{"compound": "Cu₂CdO₄", "space_group": "I4₁/a, tetragonal", "system": "substitutional selenium impurity at the oxygen site (Se_O), 6.25% Se", "method": "HSE", "theoretical largest gap near E_F [eV]": 1.140, "theoretical gap between the highest occupied and lowest unoccupied levels [eV]": 1.140}
{"compound": "Hf5S8Se2", "space_group": "P3m1", "system": "neutral Se-on-S antisite (site 8 of 8), 45-atom cell", "method": "r2SCAN+D3(BJ)", "average displacement of first-nearest-neighbor atoms away from the defect site [Å]": 0.041, "largest displacement magnitude among host-lattice atoms [Å]": 0.048}
{"compound": "RbAgZnSe₂", "space_group": "C2/m, monoclinic", "system": "substitutional cadmium impurity at the silver site (Cd_Ag), 1 in 6", "method": "r²SCAN", "a-axis lattice constant [Å]": 5.983, "b-axis lattice constant [Å]": 14.06, "c [Å]": 6.793, "average of the 2 shortest interatomic distances from the doping site [Å]": 2.775, "relative change in volume per atom [%]": 2.030}
{"compound": "Ni4Au2Si7", "space_group": "C2/m", "method": "r²SCAN", "a-axis lattice constant [Å]": 12.77, "b-axis lattice constant [Å]": 3.754, "c [Å]": 7.949, "ρ_calc [g/cm3]": 7.656, "mean nearest-neighbour distance [Å]": 2.321, "lattice angle β of the conventional cell [degrees]": 110.0}